According to vdW-DF-cx, a HfTaN(100) slab [P4/nmm] (4.9 Å thick layer) has a calculated band gap of 0.00 eV.
At the revTPSS level, ordered Nb2WSi0.5Ge1.5 [Amm2] (remark: doubtful: it includes the strain energy of another functional's geometry) shows a mixing enthalpy with respect to P4/mbm Nb2WSi2 and P4/mbm Nb2WGe2 of 0.515 meV atom⁻¹.
At the rMS-RPBEl level, a neutral Ru monovacancy in Ta2W2Ru [I4/mmm] (25-atom simulation cell, with respect to the elemental phases) (remark: doubtful: it includes the strain energy of another functional's geometry) shows an E_f of 2.40 eV.
According to MACE-MPA-0 (machine-learned potential), FePt4Zn [P4/mmm] has a C44 of 87.19 GPa, a νH of 0.340, a polycrystalline longitudinal elastic wave velocity vl of 4.336 km/s, a transverse elastic wave velocity in the polycrystal of 2.134 km/s and an elastic Debye temperature θD of 291.0 K.
At the r2SCAN+D3(BJ)-ATM level, As substituting for S (site 3 of 5) in Mg3Cd3S5Te [Cm] (1 in 15) shows a maximum local spin moment of 0.177 μB.
According to WC, a 2D slab of Sn2HfF8 [C2/m] (1-layer) (remark: doubtful: it includes the strain energy of another functional's geometry) has a ΔEf of -2.99 eV atom⁻¹.
According to HSE06 hybrid DFT, CaHgBr2 [R-3m] has a calculated minimum direct energy gap of 4.231 eV and a hole conductivity effective mass (directional harmonic mean) of 1.289 mₑ.
According to DFT-LDA, a Ga2AlAs3(100) slab [C2] (12.0 Å thick layer) has a surface energy σ of 0.87 J/m².
According to optPBE-vdW, a ScAgGe(11-20) slab [P-6m2] (10.8 Å thick layer) has a calculated band gap of 0.00 eV.
According to r2SCAN meta-GGA, a neutral Br monovacancy in vacancy-ordered double perovskite Cs2TeBr6 [Fm-3m] (36-atom supercell) has an average outward relaxation of the first-neighbor shell around the defect of -0.202 Å and a largest displacement magnitude among host-lattice atoms of 0.202 Å.
At the DFT-LDA level, an AgBr3(11-20) slab [R-3m] (8.4 Å thick layer) (remark: doubtful: it includes the strain energy of another functional's geometry) shows a surface energy σ of 0.14 J/m².
At the PET-OMat-S (machine-learned potential) level, a neutral Sn vacancy (site 5 of 5) in Sn5Si2Ge7 [R3m] (42-atom cell, from the pure elements) (remark: doubtful: a label or description may not fit the structure that was computed) shows an E_f of -0.14 eV.
At the HISS level, a neutral Se-on-Cu antisite in a sheet of Cu2Sb2Se5 (36-atom supercell) shows a density of electronic states g(E) within roughly 0.4 eV on either side of the Fermi level of 0.368 states/eV per atom.
At the DFT (PBEsol) level, ZrOTe [P4/nmm] shows a hole conductivity effective mass (directional harmonic mean) of 0.405 mₑ.
According to r2SCAN meta-GGA, As incorporated on the S sublattice (site 2 of 3) in ordered MgPb2S1.5Se1.5 [P1] (1 out of 6) has a ΔE_sub of 1.84 eV.
According to HSE06 hybrid DFT, LuScCF2 [C2/m] has a ρ_calc of 6.751 g/cc, an average nearest-neighbor distance of 2.250 Å, a cell parameter a of 14.38 Å, a lattice constant b of 3.412 Å, a lattice constant c of 5.911 Å and a β (conventional cell) of 113.7 deg.